Computed values

ordered RuSi₀.₅Ge₀.₅ [P2₁, No. 4] by GGA-PBEsol -> incompressibility 212 GPa
HfTiSe₂Te₂ [Cm, No. 8] by r²SCAN+D3(BJ) -> incompressibility 30 GPa
MoW₃S₇Te [P3m1, No. 156] by GFN1-xTB (tight binding) (remark: doubtful: it relaxed to a cell whose proportions differ from the given one's by over 8%) -> incompressibility 66 GPa
PbB₂S₄ [I422, No. 97] by MACE-MPA-0 (machine-learned potential) -> incompressibility 46 GPa
NaCrF6 [Fm-3m] by PET-OMat-S (machine-learned potential) -> incompressibility 22 GPa
Ni₃Zn [I4/mmm, No. 139] by CHGNet 0.3.0 (machine-learned potential) -> incompressibility 150 GPa
Ta7Cr [I4/mmm] by GGA-PBEsol -> incompressibility 210 GPa
V12Ga2SiGe [Fm-3] by PET-OMat-S (machine-learned potential) -> incompressibility 155 GPa
La₃RuIn [Fmmm, No. 69] by PET-OMat-S (machine-learned potential) -> incompressibility 44 GPa
TiPtNi₂Ge₂ [P4mm, No. 99] by GGA-PBEsol -> incompressibility 182 GPa
Al₄Co₅ [I4/mmm, No. 139] by r²SCAN (remark: doubtful: the cell is unstable against strain in DFT) -> incompressibility 158 GPa
ZnHfO₃ [R3̄, No. 148] by GGA-PBEsol -> incompressibility 171 GPa